Crystal & Symmetry & System & Theory & Remark & Isotropic hyperfine coupling constant of ⁶⁷Zn [MHz] & b(⁶⁷Zn) (hyperfine convention A∥ = a + 2b) [MHz] \\
\hline
diamond cubic Si & Fd-3m & Se on Si's site next to Zn on Si's site, charge +1, spin 1/2, about Cs symmetry, nucleus: Zn with 3 Si at 2.33 to 2.40 Å and 1 Se at 2.62 Å, part of the defect, 2.4 Å from the atom with the most spin & PBEsol on HSE06 geometries & probably depends on the cell's size; the isotropic part lacks core polarization & -5.27 & 6.38 \\